crystal & system & functional & remark & result \\
\hline
α-cristobalite SiO2(101) with 4.9 single silanols per nm² & reaction O-H* + Si(OMe)4 + NH3 → O-Si(OMe)3* + MeOH + NH3 (first ligand exchange), 1.63 nm² cell & HSE06-D3(BJ)//r2SCAN+rVV10 & - & calculated E_gap (thin slab, incl. surface states, before reaction) 7.75 eV; E_HOMO − E_vac of the slab before the reaction step -9.20 eV; position of the initial slab's lowest empty electronic state relative to E_vac -1.44 eV; calculated post-reaction bandgap of the thin slab with surface states included and any volatile product desorbed 7.41 eV; slab HOMO energy vs. vacuum after reaction (any gas-phase product removed) -8.13 eV; energy of the slab's lowest unoccupied state relative to the vacuum level after reaction and removal of any gas-phase product -0.72 eV \\
(0001)-oriented β-Si3N4 capped with F and NH at respective areal densities of 6.0 and 6.0 per nm² & etch step (*N)SiF3 + HCl(g) → *NH + SiClF3(g) (HCl breaking the last Si-N back bond; once the site has reacted with 2 HF), 1.50 nm² surface cell & HSE06-D3(BJ)//r2SCAN+rVV10 & one edge is a state of the slab's back & calculated electronic gap of the starting thin slab model, counting surface states 4.99 eV; E_HOMO − E_vac of the slab before reaction -7.04 eV; lowest unoccupied orbital energy of the initial slab on the absolute vacuum scale -2.06 eV; calculated E_g (thin slab with surface states, after the step, any gaseous product desorbed) 5.03 eV; highest occupied energy level of the slab relative to vacuum after the reaction step and removal of any gaseous product -6.73 eV; slab LUMO energy vs. vacuum after reaction, with any gas-phase product removed -1.70 eV \\
hydroxylated α-Al2O3(0001), with 15.3 bridging OH per nm² & reaction O-SiH2(NEt2)* + H2O → O-SiH2(OH)* + HNEt2 (co-reactant's ligand exchange; following O-H* + SiH2(NEt2)2 → O-SiH2(NEt2)* + HNEt2; the grafted Si is bonded to one O of the surface), 1.37 nm² cell & HSE06-D3(BJ)//r2SCAN+rVV10 & - & calculated E_gap (thin slab, incl. surface states, before reaction) 5.22 eV; E_HOMO − E_vac of the slab before the reaction step -5.94 eV; position of the initial slab's lowest empty electronic state relative to E_vac -0.72 eV; calculated transition-state bandgap of the thin slab with surface states included 5.69 eV; calculated post-reaction bandgap of the thin slab with surface states included and any volatile product desorbed 5.93 eV; slab HOMO energy vs. vacuum after reaction (any gas-phase product removed) -6.82 eV \\